rhombohedral AlSc2YN4 (space group R-3m, #166), +0.8% biaxial strain in the (10-10) plane
functional: DFT-PBEsol
E_strained − E_unstrained: 1.877 meV atom⁻¹
average in-plane normal stress (+ tensile, − compressive): 3.305 GPa

trigonal GeS (space group P3m1, #156), -1% biaxial strain in the (0001) plane
functional: rev-vdW-DF2
E_strained − E_unstrained: 1.153 meV atom⁻¹
average in-plane normal stress (+ tensile, − compressive): -0.806 GPa